rutile GeO2 (space group P42/mnm), Cu on Ge's site, net spin 3 μB at charge 0 and 2 μB at charge -1 by HSE06 hybrid DFT (remark: such values missed their lab check) → effective vibrational energy ħΩ of the charge 0 state along the 0/-1 configuration coordinate 36 meV, energy released on relaxing charge state -1 from the equilibrium geometry of charge state 0 to its own 1.13 eV, electron–phonon coupling strength (Huang–Rhys factor) in charge state -1, from the geometry of charge state 0 23, effective vibrational energy ħΩ of the charge -1 state along the 0/-1 configuration coordinate 42 meV, emission linewidth at 0 K for electron capture by the 0 charge state 0.58 eV
beta-gallium sesquioxide (space group C2/m, monoclinic), (N_O–V_O) defect complex, 4-fold Ga-coordinated O site (mean distance 2.01 Å) and 3-fold Ga-coordinated O site (mean distance 1.87 Å), total magnetic moment 0 μB for q = +3 and 1 μB for q = +2 by r2SCAN meta-GGA (remark: the pair isn't bound at some charges; one charge would lose its carrier to a band; such values missed their lab check) → effective vibrational energy ħΩ of the charge +3 state along the +3/+2 configuration coordinate 65 meV, effective vibrational energy ħΩ of the charge +2 state along the +3/+2 configuration coordinate 34 meV
zinc-blende GaAs (space group F-43m), Sn on As's site, net spin 1 μB at charge 0 and 0 μB at charge -1 by HISS (remark: such values missed their lab check) → effective vibrational energy ħΩ of the charge 0 state along the 0/-1 configuration coordinate 17 meV, energy released on relaxing charge state -1 from the equilibrium geometry of charge state 0 to its own 0.24 eV, electron–phonon coupling strength (Huang–Rhys factor) in charge state -1, from the geometry of charge state 0 10, effective vibrational energy ħΩ of the charge -1 state along the 0/-1 configuration coordinate 22 meV, emission linewidth at 0 K for electron capture by the 0 charge state 0.18 eV
sapphire (aluminum(III) oxide), (Mg_Al–H_i) defect complex, net magnetization 2 μB (q = +2), 1 μB (q = +1) by r2SCAN meta-GGA (remark: it has rearranged away from the named sites; one charge is never the lowest (negative U); one charge would lose its carrier to a band; such values missed their lab check) → effective vibrational energy ħΩ of the charge +2 state along the +2/+1 configuration coordinate 49 meV, energy released on relaxing charge state +1 from the equilibrium geometry of charge state +2 to its own 0.82 eV, electron–phonon coupling strength (Huang–Rhys factor) in charge state +1, from the geometry of charge state +2 12, effective vibrational energy ħΩ of the charge +1 state along the +2/+1 configuration coordinate 52 meV, emission linewidth at 0 K for electron capture by the +2 charge state 0.61 eV
gallium mononitride (GaN), (Li_Ga–S_N) defect complex, net magnetization 1 μB (q = 0), 0 μB (q = -1) by HSE06 hybrid DFT (remark: such values missed their lab check) → effective vibrational energy ħΩ of the charge 0 state along the 0/-1 configuration coordinate 35 meV, energy released on relaxing charge state -1 from the equilibrium geometry of charge state 0 to its own 0.73 eV, electron–phonon coupling strength (Huang–Rhys factor) in charge state -1, from the geometry of charge state 0 16, effective vibrational energy ħΩ of the charge -1 state along the 0/-1 configuration coordinate 41 meV, emission linewidth at 0 K for electron capture by the 0 charge state 0.45 eV
HfZrO4 (space group Pc), Al on Hf's site, net spin 2 μB at charge +1 and 1 μB at charge 0 by r2SCAN meta-GGA (remark: the same atoms are lower as another defect; one charge would lose its carrier to a band; such values missed their lab check) → effective vibrational energy ħΩ of the charge +1 state along the +1/0 configuration coordinate 19 meV, energy released on relaxing charge state 0 from the equilibrium geometry of charge state +1 to its own 1.12 eV, electron–phonon coupling strength (Huang–Rhys factor) in charge state 0, from the geometry of charge state +1 29, effective vibrational energy ħΩ of the charge 0 state along the +1/0 configuration coordinate 32 meV, emission linewidth at 0 K for electron capture by the +1 charge state 0.50 eV
alpha-quartz silicon(IV) oxide (space group P3_221, trigonal), (Al_Si–Ge_Si) defect complex, net magnetization 1 μB (q = 0), 0 μB (q = -1) by r2SCAN meta-GGA (remark: such values missed their lab check) → effective vibrational energy ħΩ of the charge 0 state along the 0/-1 configuration coordinate 33 meV, energy released on relaxing charge state -1 from the equilibrium geometry of charge state 0 to its own 0.66 eV, electron–phonon coupling strength (Huang–Rhys factor) in charge state -1, from the geometry of charge state 0 11, effective vibrational energy ħΩ of the charge -1 state along the 0/-1 configuration coordinate 40 meV, emission linewidth at 0 K for electron capture by the 0 charge state 0.56 eV